Relaxed structures from a DFT study of interstitial O near the interface of amorphous Al2O3 on amorphous SiO2

They can include metastable forms and reference structures, such as a clean host or a free molecule. Learned potentials proposed many of the starting structures, and made any amorphous part.

A periodic cell (Al104O297Si70), relaxed in HSE06:
471
Lattice="11 11 0 -11 11 0 0 0 24.3453" pbc="T T T"
Al 2.369 8.402 0.049
Al 2.493 2.902 0.15
Al -5.646 12.002 0.13
Al 5.366 11.991 0.129
Al 2.369 19.415 0.065
O 2.876 6.324 0.211
Al 2.503 13.893 0.16
O 2.876 17.332 0.228
Si -3.889 7.414 0.282
Si 7.118 7.397 0.259
O 1.037 1.952 0.377
Si -2.126 5.145 0.432
O -6.831 8.721 0.37
O 4.171 8.7 0.356
O 1.045 12.939 0.377
Si -2.112 16.135 0.422
O -6.931 13.154 0.516
O 4.09 13.157 0.509
O -8.657 10.292 0.62
O 2.359 10.28 0.596
Al -5.009 15.798 0.585
Al 5.978 15.825 0.609
Al -10.165 11.219 0.772
Al 0.858 11.204 0.763
Al -0.494 2.798 0.861
Al -0.485 13.791 0.861
O -3.361 15.337 1.15
O -3.375 4.348 1.159
O -4.95 6.544 1.208
O 6.056 6.519 1.175
Al -1.164 7.743 1.245
O -1.548 12.512 1.203
O 9.475 12.492 1.203
Al -1.159 18.743 1.237
O -2.919 8.295 1.281
O 8.085 8.286 1.255
Al -7.192 10.033 1.614
Al 3.818 10.011 1.6
O -1.447 17.017 1.645
O -1.464 6.02 1.662
O 1.833 7.975 1.688
O -5.868 11.193 1.739
O 5.127 11.184 1.732
O 1.869 18.994 1.717
O 2.627 3.688 1.777
O 2.636 14.658 1.792
Al 2.37 6.301 1.939
Al 2.387 17.317 1.958
O -5.571 15.091 2.078
O 5.416 15.113 2.098
Al -6.839 13.939 2.189
Al 4.177 13.924 2.19
O -0.096 3.53 2.415
O -0.078 14.526 2.41
O 0.607 10.844 2.512
O -10.396 10.861 2.525
O -0.5 8.508 2.617
Al 8.499 12.245 2.569
Al -2.497 12.252 2.583
O -0.48 19.513 2.6
Al 7.4 9.071 2.836
O -3.513 10.824 2.799
O 7.49 10.815 2.792
Al 5.422 6.744 2.912
O 5.805 8.42 2.937
Al -3.593 9.081 2.865
Al 1.237 9.165 2.877
Al 1.252 20.192 2.884
Al -3.884 4.091 3.005
Al -0.702 5.123 3.013
O 1.171 5.523 2.953
Al -5.566 6.76 2.953
O -5.193 8.442 2.998
O 7.069 13.255 3.035
Al -3.875 15.099 3.003
Al -0.68 16.126 2.997
O 1.194 16.515 2.955
O -3.919 13.259 3.102
Al 1.507 3.681 3.203
O 3.673 6.42 3.185
O 3.035 9.839 3.161
O -7.936 9.88 3.192
Al 1.518 14.669 3.215
O 3.687 17.425 3.211
Al 5.919 11.845 3.267
Al -5.081 11.856 3.265
O -6.597 12.983 3.639
O 4.412 12.968 3.643
O -2.263 4.356 3.718
O -2.246 15.37 3.69
Al 0.301 0.878 3.934
O 1.635 2 3.919
Al 0.315 11.858 3.924
O 1.644 12.984 3.925
O -4.649 16.588 3.929
O -4.642 5.587 3.958
O -1.402 12.348 3.979
O 9.578 12.347 3.981
O -2.618 8.374 4.12
O -2.61 19.367 4.082
O -0.852 6.243 4.345
O -0.831 17.253 4.322
Al -0.803 18.98 4.333
O 2.754 4.066 4.441
Al -0.814 7.972 4.35
O 0.966 8.533 4.524
O 2.764 15.051 4.457
O 0.971 19.558 4.524
O 5.507 10.699 4.586
Al 3.819 10.243 4.665
Al -7.139 10.287 4.699
O -5.456 10.836 4.691
Al 3.024 5.751 4.789
Al 3.04 16.737 4.796
Al -7.856 13.338 4.999
Al 3.159 13.318 5.002
Al -1.863 16.18 5.348
Al -1.63 2.366 5.416
O -0.175 3.334 5.407
Al -1.875 5.168 5.379
Al -1.592 13.39 5.4
O -0.146 14.364 5.392
O -10.766 10.902 5.468
O 0.244 10.884 5.458
O -7.434 8.804 5.633
O 3.543 8.777 5.621
O -8.016 11.533 5.609
O 2.991 11.509 5.597
O 4.4 5.711 5.827
Al -4.777 5.911 5.792
Al -3.113 8.198 5.834
Al 7.902 8.185 5.794
O 4.413 16.68 5.846
Al -4.787 16.933 5.758
O -3.01 6.365 6.041
Al 1.857 8.315 5.986
O 6.599 12.63 6.036
O -3.009 17.369 5.992
Al 1.877 19.335 5.973
O -2.634 3.641 6.115
O 1.984 6.576 6.134
O -3.022 10.034 6.118
O 7.989 10.007 6.086
Al 6.499 10.947 6.074
O -2.628 14.649 6.067
O 2.002 17.593 6.115
O -4.899 7.703 6.204
O 6.111 7.729 6.169
O -1.162 8.323 6.196
Al -4.492 11.029 6.23
O -1.161 19.319 6.184
Al -1.31 10.45 6.436
Al 9.689 10.437 6.446
Al 1.59 11.147 6.59
Al -9.416 11.157 6.595
O -4.431 12.665 6.612
O -1.493 12.253 6.728
O 3.541 13.933 6.708
O -7.485 13.963 6.693
O -0.701 16.493 6.735
O -0.708 5.481 6.758
O 9.479 12.24 6.757
Al -6.271 8.522 6.915
Al 4.735 8.539 6.883
Al 6.982 14.004 6.939
Al -0.023 3.923 7.02
Al -0.018 14.94 7.018
O 6.083 15.503 7.043
O -4.912 15.586 7.015
O 5.597 10.034 7.218
Al -3.892 14.169 7.156
Al 4.331 4.549 7.271
O -5.396 9.994 7.263
Al 4.315 15.545 7.293
O -9.306 9.521 7.356
O 1.69 9.515 7.356
Al -1.164 6.939 7.625
Al -1.175 17.927 7.619
O 1.26 1.466 7.705
O 1.539 4.236 7.684
O 1.265 12.467 7.69
O 1.559 15.245 7.664
Al 1.835 16.96 7.833
Al 1.834 5.946 7.862
O -0.882 10.502 8.174
O 10.128 10.484 8.184
Al -0.495 1.314 8.342
Al 2.512 2.818 8.26
O 3.538 5.872 8.34
Al -0.489 12.329 8.326
Al 2.503 13.814 8.256
O 3.535 16.917 8.329
O -0.862 3.118 8.395
O -0.867 14.124 8.367
O 0.477 7 8.462
O -2.255 8.156 8.498
O -7.003 8.772 8.544
O 4.014 8.779 8.513
O 0.472 17.983 8.455
O -2.229 19.137 8.519
O 6.959 13.375 8.676
O -2.283 16.718 8.746
O -2.186 5.768 8.83
Al -8.571 9.412 9.024
Al 2.447 9.406 9.013
Al -5.294 9.629 9.008
Al 5.718 9.65 8.974
O -3.638 14.316 8.953
O -6.75 14.616 8.976
O 4.186 14.662 8.995
Al -2.079 9.746 9.21
Al 8.924 9.733 9.224
O -3.569 3.605 9.302
O -3.688 10.423 9.318
O 7.323 10.43 9.271
Al -2.018 15.068 9.33
Al -1.832 4.152 9.416
Al -3.226 7.046 9.446
Al -3.25 18.023 9.405
O -4.765 7.945 9.639
O 6.232 7.949 9.609
O -5.952 11.128 9.729
O 5.046 11.175 9.65
Al -5.169 14.667 9.828
O 1.911 2.755 9.948
O 2.43 10.888 9.945
O 1.909 13.74 9.94
Al 5.721 14.694 9.891
O -8.575 10.888 9.973
Al 3.71 5.344 10.133
Al 3.676 16.407 10.132
O -0.164 1.044 10.179
O 1.737 5.479 10.164
Al 0.682 6.92 10.246
O -0.172 12.043 10.167
O 1.75 16.475 10.17
Al 0.677 17.902 10.235
O 1.904 8.241 10.307
O 1.875 19.248 10.316
Al 6.673 11.774 10.378
O -5.39 16.306 10.382
O 5.555 16.345 10.41
Al -4.34 11.664 10.523
O -1.487 9.884 10.818
O 9.489 9.907 10.837
Al 1.577 12.246 10.811
Al -9.425 12.266 10.825
O -2.712 12.234 10.924
O 8.3 12.288 10.872
O -1.227 15.164 10.879
O -1.08 4.2 10.973
O 4.005 6.884 11.105
Al -6.985 10.854 11.12
Al 4.06 10.876 11.074
O -5.08 13.424 11.1
O 5.886 13.475 11.148
O -3.225 17.751 11.132
O 3.978 17.932 11.126
O -3.224 6.758 11.168
Al -5.162 7.005 11.226
Al 5.858 6.991 11.2
O -0.685 7.284 11.189
Si -1.353 11.427 11.194
Si 9.628 11.454 11.193
O -0.692 18.269 11.166
Al 1.487 3.99 11.285
Al 1.528 14.965 11.279
Si 2.956 8.016 11.607
Si 2.901 19.028 11.639
O 3.309 4.18 11.677
O 3.33 15.183 11.681
O 3.735 9.352 11.815
O -7.356 9.37 11.913
O 5.843 10.995 11.856
O -5.201 10.94 11.951
O 3.082 11.993 12.043
O -7.915 12.02 12.068
Si -1.949 18.077 12.137
O 0.932 2.38 12.21
Si -1.944 7.11 12.164
O 0.946 13.372 12.192
O -3.408 14.997 12.232
O -3.344 3.998 12.252
Si -1.773 4.329 12.444
Si -1.825 15.294 12.376
O 0.937 5 12.627
Si -4.564 13.979 12.594
Si 6.463 14.017 12.615
O 0.911 15.961 12.598
O -0.809 11.625 12.701
O 10.138 11.666 12.71
O 2.034 7.426 12.776
O -4.997 7.806 12.783
O 6.014 7.781 12.764
O 1.971 18.393 12.774
O -1.731 16.755 13.032
O -1.72 5.801 13.079
O -2.417 19.244 13.141
O -2.43 8.285 13.153
Si -0.222 2.02 13.331
Si 3.706 4.057 13.27
Si -0.215 13.011 13.304
O -5.692 14.882 13.316
O 5.344 14.946 13.333
Si 3.734 15.063 13.272
Si 6.117 11.278 13.425
O -1.269 14.197 13.391
O -1.228 3.245 13.472
Si -4.912 11.274 13.508
O -4.141 12.713 13.508
O 6.865 12.729 13.507
Si 1.683 6.034 13.575
Si 1.641 16.992 13.563
Si -7.76 12.145 13.701
Si 3.264 12.124 13.672
Si -3.931 8.442 13.798
Si 7.08 8.433 13.768
O 3.11 5.354 14.039
O 6.911 10.044 14.045
O -7.893 13.728 14.001
O 3.166 13.709 13.979
O 3.077 16.334 14.036
O -4.118 10.043 14.131
O 4.675 11.497 14.12
O -6.347 11.547 14.192
O -8.859 11.233 14.438
O 2.158 11.243 14.435
O 0.728 6.461 14.782
O 0.159 12.745 14.842
O 0.683 17.408 14.769
O 0.141 1.716 14.864
O 7.006 7.764 15.237
O -3.99 7.739 15.251
Si -9.921 11.635 15.593
Si 1.083 11.651 15.575
O 0.282 10.384 16.122
Si 0.006 6.551 16.203
Si -0.008 17.53 16.202
O 0.295 21.366 16.154
O -1.173 5.459 16.427
O -0.641 8.017 16.432
O -1.187 16.443 16.443
O -0.642 19.002 16.431
Si -4.135 7.846 16.848
Si 6.861 7.858 16.833
O -9.146 12.341 16.794
O 1.844 12.337 16.796
Si -0.292 9.368 17.238
O 1.149 6.304 17.303
O -5.592 7.29 17.273
O 5.404 7.298 17.257
O -3.898 9.42 17.294
O 7.097 9.429 17.286
O 1.151 17.293 17.286
Si -0.295 20.344 17.255
O -3.189 6.731 17.536
O -3.196 17.742 17.527
O -2.86 12.204 17.571
O 8.16 12.197 17.572
O 1.715 3.762 17.681
Si -2.144 5.527 17.732
O 1.705 14.755 17.678
Si -2.161 16.534 17.743
O -2.79 4.021 17.917
O -7.79 8.313 17.938
O 3.213 8.327 17.93
O -2.816 15.031 17.934
O -1.541 10.018 18.005
O 9.454 9.995 18.017
Si -3.03 10.604 18.045
Si 7.972 10.601 18.046
Si 1.884 2.232 18.114
Si 1.875 13.227 18.116
Si 1.865 5.253 18.269
O 3.423 5.695 18.289
Si -6.778 7.103 18.316
Si 4.223 7.115 18.306
Si 1.861 16.247 18.261
O 3.421 16.684 18.288
O 0.726 9.018 18.427
O 0.718 19.986 18.446
Si -2.995 13.534 18.561
Si 8.022 13.53 18.555
O -7.687 13.011 18.841
O 3.305 13.013 18.841
O -1.252 6.06 18.982
Si -8.79 8.993 18.998
Si 2.212 9.001 18.994
O -1.265 17.073 18.989
O 0.764 1.706 19.183
O -8.366 10.511 19.233
O 0.758 12.702 19.19
O -4.475 13.297 19.211
O 6.538 13.301 19.2
O 2.642 10.511 19.256
O -3.703 10.78 19.52
O 7.293 10.782 19.517
O 1.111 5.245 19.712
O 1.103 16.245 19.701
O -1.934 2.436 19.814
O -1.943 13.438 19.813
O -6.288 7.247 19.87
O 4.717 7.261 19.859
Si -7.662 11.784 19.898
Si 3.338 11.794 19.908
Si -4.66 11.953 20.12
Si 6.346 11.964 20.117
O -6.159 11.399 20.192
O 4.844 11.421 20.2
Si -0.337 5.735 20.278
O 2.336 8.115 20.346
Si -0.339 16.74 20.276
O 2.343 19.127 20.361
Si 0.811 1.392 20.788
Si 0.805 12.393 20.796
O -1.282 4.693 21.063
Si -7.34 7.513 21.08
Si 3.659 7.514 21.067
O -1.283 15.697 21.061
Si -1.409 3.122 21.198
O -8.606 12.215 21.167
O 2.391 12.231 21.174
Si -1.422 14.127 21.197
O -0.027 0.114 21.279
O -0.019 11.108 21.293
O -0.035 6.826 21.394
O -0.014 17.819 21.399
O 0.093 2.616 21.547
O -4.37 12.321 21.635
O 6.64 12.338 21.629
O 0.075 13.611 21.553
O 3.368 6.191 21.932
O 3.356 17.193 21.945
O -6.691 8.614 22.067
O 4.295 8.62 22.056
O -1.084 8.974 22.12
O -1.063 19.968 22.108
O -2.409 2.8 22.418
O -2.438 13.822 22.409
Si -0.892 10.51 22.535
Si 10.112 10.506 22.524
Si -0.011 7.862 22.617
Si 0.01 18.863 22.616
O -2.322 11.224 22.722
O 8.671 11.199 22.709
Si -3.288 12.505 22.799
Si 7.722 12.492 22.796
O 1.5 8.333 22.933
O 1.519 19.34 22.938
O 2.487 4.059 23.258
Si 3.424 5.355 23.311
O 2.489 15.062 23.278
Si 3.42 16.363 23.327
Si 5.045 9.138 23.354
Si -5.958 9.151 23.365
O -5.894 10.721 23.377
O 5.122 10.708 23.375
O 6.453 8.35 23.525
O -4.545 8.374 23.551
O -6.047 15.893 23.604
O 4.953 15.916 23.618
O -3.024 6.226 23.908
O -3.005 17.213 23.891
O -0.165 21.517 23.947
O -0.173 10.509 23.962
O -0.549 7.36 24.057
O -0.526 18.367 24.056
O -1.03 4.154 24.241
O -4.124 12.729 24.159
O 6.894 12.708 24.16
O -1.014 15.144 24.234

A periodic cell (Al104O297Si70, charge -1, net moment 1 μB), relaxed in HSE06:
471
Lattice="11 11 0 -11 11 0 0 0 24.3453" pbc="T T T"
Al 2.492 2.896 0.146
Al 2.391 8.407 0.063
Al -5.649 11.986 0.125
Al 2.369 19.385 0.064
O 2.873 6.319 0.207
Al 5.358 11.988 0.15
Al 2.507 13.898 0.188
O 2.866 17.324 0.232
Si -3.882 7.407 0.281
Si 7.128 7.403 0.257
O 1.036 1.939 0.368
Si -2.121 5.137 0.428
O -6.829 8.693 0.359
O 4.198 8.685 0.36
O 1.058 12.933 0.396
Si -2.105 16.135 0.421
O -6.929 13.148 0.504
O 4.082 13.149 0.539
O -8.639 10.271 0.601
O 2.407 10.27 0.632
Al -5.014 15.811 0.585
Al 5.98 15.815 0.608
Al -10.137 11.2 0.759
Al 0.905 11.193 0.784
Al -0.499 2.79 0.851
Al -0.478 13.783 0.87
O -3.362 15.342 1.136
O -3.372 4.344 1.153
O -4.948 6.537 1.201
O 6.056 6.534 1.166
O -1.555 12.512 1.193
O 9.436 12.511 1.188
Al -1.15 7.744 1.251
O -2.91 8.29 1.277
O 8.083 8.288 1.267
Al -1.16 18.745 1.252
O -1.441 6.017 1.642
Al -7.182 10.005 1.608
O -1.439 17.015 1.643
O 1.872 7.979 1.705
Al 3.862 9.967 1.655
O -5.867 11.175 1.729
O 1.85 18.973 1.712
O 2.623 3.676 1.77
O 5.141 11.181 1.759
O 2.637 14.672 1.814
Al 2.378 6.293 1.939
Al 2.381 17.298 1.974
O -5.57 15.089 2.069
O 5.424 15.094 2.091
Al -6.839 13.938 2.179
Al 4.172 13.926 2.22
O -0.09 3.534 2.389
O -0.072 14.52 2.415
O -10.385 10.835 2.503
O 0.645 10.832 2.527
O -0.469 8.505 2.619
Al -2.487 12.25 2.583
Al 8.498 12.26 2.579
O -0.495 19.518 2.619
Al 7.395 9.086 2.844
O -3.509 10.825 2.787
O 7.488 10.828 2.799
Al -5.575 6.76 2.948
Al 5.418 6.765 2.906
O 5.78 8.459 2.926
Al -3.591 9.081 2.863
Al 1.274 9.154 2.909
Al 1.25 20.164 2.894
Al -3.881 4.103 3.02
Al -0.69 5.127 3.008
O 1.186 5.515 2.956
O -5.197 8.444 2.974
Al -3.867 15.102 2.989
Al -0.676 16.122 3
O 1.186 16.507 2.973
O -3.912 13.259 3.094
O 7.074 13.259 3.104
Al 1.496 3.662 3.206
O 3.679 6.413 3.17
O -7.935 9.845 3.18
O 3.089 9.833 3.224
Al 1.512 14.661 3.247
O 3.678 17.418 3.223
Al -5.076 11.85 3.255
Al 5.922 11.846 3.296
O -6.59 12.969 3.615
O -2.251 4.381 3.678
O 4.42 12.976 3.671
O -2.239 15.362 3.681
Al 0.309 0.843 3.916
O 1.634 1.972 3.901
O -4.657 5.587 3.938
Al 0.343 11.834 3.946
O 1.664 12.971 3.934
O -4.602 16.622 3.878
O -1.373 12.339 3.966
O 9.609 12.366 3.957
O -2.603 8.392 4.109
O 8.37 8.393 4.102
O -0.835 6.256 4.329
O -0.849 17.261 4.313
O 2.747 4.036 4.427
Al -0.798 7.981 4.361
Al -0.82 18.986 4.352
O 0.995 8.517 4.543
O 2.763 15.045 4.482
O 0.979 19.509 4.528
Al 3.868 10.241 4.749
Al -7.132 10.251 4.687
O -5.455 10.817 4.671
O 5.546 10.815 4.717
Al 3 5.73 4.779
Al 3.041 16.728 4.836
Al -7.843 13.311 4.972
Al 3.162 13.312 5.037
Al -1.874 16.193 5.341
Al -1.578 2.403 5.387
O -0.15 3.41 5.36
Al -1.865 5.184 5.363
O -10.762 10.851 5.431
Al -1.558 13.382 5.386
O -0.113 14.364 5.377
O 0.265 10.865 5.473
O -7.441 8.778 5.628
O -8.014 11.503 5.577
O 2.996 11.508 5.643
O 4.444 5.625 5.697
O 3.562 8.782 5.704
Al -4.774 16.936 5.717
Al -4.773 5.921 5.78
Al -3.095 8.194 5.831
Al 7.862 8.213 5.814
O 4.418 16.684 5.861
O -2.644 3.638 6.031
O -3.018 6.376 5.965
Al 1.867 8.283 6.023
O -3.009 17.392 5.974
Al 1.873 19.298 5.989
O -3.027 10.03 6.118
O 7.961 10.03 6.128
O -2.589 14.642 6.052
O 2.022 6.554 6.152
O -4.893 7.718 6.194
O 6.083 7.707 6.192
O -1.152 8.36 6.192
Al -4.494 11.015 6.216
O 2.008 17.567 6.175
O -1.175 19.341 6.192
Al 6.491 11.018 6.275
Al -1.303 10.408 6.441
Al 9.678 10.425 6.442
Al -9.416 11.123 6.557
Al 1.598 11.099 6.633
O -4.416 12.658 6.564
O -1.48 12.239 6.707
O 9.523 12.231 6.679
O 6.577 12.653 6.653
O -7.411 13.917 6.652
O 3.547 13.94 6.746
O -0.717 16.503 6.726
O -0.728 5.509 6.751
Al -6.271 8.512 6.909
Al 0.023 3.983 6.993
Al 4.715 8.469 7.005
Al -0.019 14.957 7.001
O -4.858 15.58 6.952
O 6.124 15.577 7.031
Al -3.869 14.154 7.116
Al 4.387 4.547 7.186
Al 7.151 14.158 7.194
O -9.325 9.503 7.349
O -5.421 10.003 7.253
O 5.61 9.96 7.312
Al 4.38 15.528 7.329
O 1.661 9.47 7.404
O 1.271 1.455 7.633
O 1.627 4.247 7.581
Al -1.182 17.934 7.628
Al -1.119 6.917 7.718
O 1.258 12.446 7.697
O 1.548 15.228 7.674
Al 1.862 16.928 7.925
Al 1.95 5.946 7.977
Al 2.533 2.8 8.154
O 3.761 5.992 8.164
O -0.899 10.506 8.185
O 10.09 10.515 8.187
Al 2.481 13.787 8.236
Al -0.487 1.34 8.28
O -0.871 3.107 8.284
Al -0.507 12.327 8.305
O -0.866 14.131 8.35
O 3.576 16.86 8.363
O 0.509 6.953 8.524
O -2.26 8.157 8.499
O -7.019 8.761 8.528
O 0.457 17.969 8.47
O -2.23 19.149 8.542
O 3.965 8.81 8.614
O -2.303 16.728 8.735
O -2.287 5.757 8.76
O -3.618 14.293 8.913
O -6.683 14.701 8.919
Al -8.585 9.397 9.016
Al -5.308 9.631 8.998
O 7.434 14.323 8.959
Al 2.347 9.304 9.115
Al 5.681 9.668 9.065
O 4.345 14.655 9.062
Al -2.09 9.738 9.222
Al 8.938 9.74 9.272
O -3.704 10.43 9.31
Al -2.023 15.075 9.302
Al -1.858 4.141 9.37
Al -3.254 7.04 9.428
O 7.315 10.39 9.429
Al -3.282 18.026 9.393
O 6.202 7.946 9.62
O -4.791 7.953 9.626
O -5.975 11.136 9.71
O 5.083 11.265 9.714
O 2.006 2.719 9.835
O 2.075 5.486 9.832
Al -5.124 14.675 9.793
O 1.935 13.724 9.931
Al 5.965 14.703 9.896
Al 3.88 5.399 9.973
O -8.6 10.876 9.957
O 2.369 10.857 9.965
O -0.155 1.119 10.141
O -0.103 4.752 10.134
Al 3.78 16.296 10.142
O 1.748 16.455 10.114
O -0.213 12.073 10.156
Al 0.673 17.887 10.248
O -5.275 16.331 10.332
O 1.893 19.21 10.303
Al 0.629 6.582 10.399
O 1.865 8.109 10.428
Al -4.367 11.674 10.502
O 5.666 16.326 10.466
Al 6.691 11.704 10.582
O -1.543 9.931 10.836
O 9.617 9.929 10.846
Al 1.523 12.244 10.8
Al -9.414 12.315 10.779
O -2.755 12.283 10.909
O -1.283 15.191 10.871
Al 1.524 4.095 11.009
Al 3.996 10.908 11.043
O 8.308 12.219 11
O -1.958 4.032 11.086
O 4.05 6.82 11.146
O -0.739 7.402 11.114
Al -7.021 10.842 11.09
O -5.1 13.446 11.077
O -3.205 17.821 11.129
O 3.998 17.858 11.124
O -3.246 6.808 11.166
Al -5.143 7.014 11.235
Al 5.882 7.001 11.228
Si -1.402 11.471 11.184
Si 9.705 11.482 11.201
Al 1.491 14.979 11.238
O -0.665 18.296 11.206
O 6.076 13.57 11.267
O 3.29 4.138 11.616
Si 3.022 7.997 11.616
O 3.874 9.31 11.619
Si 2.933 18.979 11.609
O 3.264 15.155 11.723
O -7.314 9.325 11.847
O -5.227 10.96 11.933
O 5.758 11.026 11.97
O 0.953 2.607 12.104
O 1.098 5.592 12.109
Si -1.943 7.177 12.121
O 2.996 11.941 12.074
O -7.99 11.966 12.068
Si -1.945 18.128 12.148
O 0.885 13.407 12.156
O -3.457 15.031 12.254
Si -1.874 15.335 12.37
O 0.841 16.018 12.523
Si -2.033 4.379 12.639
Si -4.612 14 12.582
O -0.697 0.769 12.677
O -0.865 11.673 12.694
O 6.023 7.738 12.816
O -5.016 7.828 12.79
O 2.006 18.389 12.775
Si 6.36 14.005 12.854
O -1.672 5.879 13.045
O 2.332 7.656 13.033
O -1.778 16.793 13.036
O -3.555 4.139 13.055
O -2.443 8.327 13.143
Si 3.629 3.999 13.196
O -2.424 19.299 13.153
Si -0.13 2.172 13.271
Si -0.262 13.054 13.288
O -5.76 14.88 13.297
Si 3.538 14.977 13.336
O -1.3 14.252 13.392
O -1.126 3.385 13.498
Si 1.729 6.208 13.467
Si 6.003 11.245 13.549
Si -4.929 11.283 13.488
O -4.185 12.735 13.499
O 5.104 14.762 13.509
Si 1.561 17.009 13.539
Si -7.786 12.09 13.698
Si 3.129 12.06 13.708
O 6.771 12.669 13.678
Si 7.076 8.414 13.811
Si -3.937 8.466 13.786
O 2.945 5.245 13.976
O 2.909 13.632 14.015
O -7.921 13.671 13.978
O 6.802 9.999 14.138
O -4.122 10.068 14.122
O 2.915 16.264 14.097
O -6.368 11.508 14.178
O 4.541 11.468 14.205
O 2.021 11.152 14.439
O -8.861 11.171 14.464
O 0.643 6.415 14.632
O 0.58 17.461 14.719
O 0.27 1.834 14.796
O 0.101 12.772 14.829
O -3.999 7.761 15.241
O 7.069 7.719 15.271
Si -9.938 11.666 15.564
Si 0.98 11.651 15.574
Si 0.002 6.529 16.097
O 0.176 21.448 16.107
O 0.143 10.432 16.166
Si -0.057 17.564 16.177
O -1.186 5.46 16.384
O -0.613 8.003 16.376
O -1.232 16.477 16.438
O -0.672 19.041 16.43
Si -4.153 7.848 16.833
O -9.168 12.303 16.811
O 1.783 12.338 16.772
Si 6.868 7.851 16.857
O 1.18 6.263 17.158
O 5.389 7.326 17.243
Si -0.333 9.333 17.243
O 1.122 17.304 17.24
Si -0.314 20.395 17.23
O -5.598 7.265 17.264
O -3.948 9.423 17.295
O 7.107 9.426 17.296
O -3.188 6.745 17.514
O -2.83 12.168 17.605
O 8.152 12.204 17.564
O -3.235 17.724 17.593
O 1.713 3.746 17.659
Si -2.139 5.544 17.701
O 1.664 14.766 17.654
Si -2.176 16.528 17.76
O -2.78 4.036 17.906
O -7.773 8.334 17.933
O 3.195 8.328 17.925
O -2.796 15.009 17.946
Si 1.878 2.222 18.11
O -1.594 9.907 18.055
O 9.454 10.01 18.052
Si -3.052 10.57 18.067
Si 7.969 10.61 18.051
Si 1.841 13.237 18.085
Si 1.865 5.255 18.193
O 3.423 5.696 18.238
Si 1.829 16.262 18.225
O 3.39 16.693 18.25
Si -6.79 7.098 18.303
Si 4.211 7.12 18.291
O 0.714 8.992 18.411
O 0.749 20.044 18.379
Si 8.021 13.544 18.541
Si -2.977 13.512 18.577
O -7.692 13.011 18.838
O 3.284 13.02 18.788
O -1.242 6.093 18.944
Si -8.782 9.011 18.987
Si 2.198 9.007 18.986
O -1.27 17.074 18.994
O 0.759 1.721 19.192
O 2.615 10.526 19.226
O 0.742 12.722 19.183
O -4.462 13.283 19.218
O 6.538 13.321 19.191
O -8.354 10.517 19.273
O -3.733 10.754 19.535
O 7.284 10.797 19.516
O 1.115 5.3 19.639
O 1.096 16.27 19.68
O -1.935 2.441 19.798
O 4.697 7.252 19.847
O -1.937 13.426 19.838
O -6.31 7.218 19.862
Si -7.666 11.805 19.919
Si 3.326 11.81 19.863
Si -4.657 11.95 20.14
Si 6.335 11.982 20.103
Si -0.328 5.764 20.241
O -6.166 11.434 20.235
O 4.832 11.437 20.15
Si -0.343 16.747 20.279
O 2.328 19.121 20.34
O 2.338 8.146 20.352
Si 0.802 1.409 20.796
Si 0.812 12.412 20.788
O -1.268 4.707 21.012
Si -7.359 7.502 21.072
Si 3.655 7.522 21.067
O 2.402 12.254 21.141
O -1.281 15.698 21.063
Si -1.425 3.142 21.181
O -8.614 12.252 21.178
Si -1.414 14.128 21.215
O -0.017 0.117 21.278
O -0.001 11.124 21.291
O -0.017 6.828 21.386
O -0.029 17.828 21.403
O 0.065 2.62 21.557
O -4.335 12.312 21.646
O 6.615 12.338 21.621
O 0.09 13.625 21.56
O 3.359 6.195 21.927
O 3.335 17.187 21.947
O -6.691 8.599 22.053
O 4.317 8.616 22.053
O -1.045 8.986 22.113
O -1.071 19.985 22.107
O -2.457 2.843 22.381
O -2.423 13.82 22.43
Si -0.855 10.518 22.544
Si 10.109 10.524 22.522
Si 0.016 7.865 22.616
Si 0.001 18.878 22.618
O -2.288 11.223 22.744
O 8.679 11.245 22.693
Si -3.265 12.495 22.821
Si 7.702 12.519 22.783
O 1.53 8.329 22.938
O 1.517 19.336 22.933
O 2.493 4.054 23.251
Si 3.422 5.356 23.307
O 2.491 15.052 23.289
Si 3.415 16.357 23.331
Si -5.958 9.133 23.356
Si 5.059 9.137 23.357
O -5.895 10.704 23.368
O 5.13 10.708 23.386
O -4.542 8.363 23.544
O 6.477 8.36 23.518
O -6.045 15.903 23.595
O 4.951 15.918 23.617
O -3.012 6.225 23.903
O -2.992 17.221 23.89
O -0.169 21.526 23.945
O -0.117 10.517 23.959
O -0.53 7.379 24.057
O 6.872 12.727 24.147
O -0.534 18.392 24.062
O -1.035 4.143 24.221
O -4.12 12.709 24.168
O -1.003 15.142 24.241
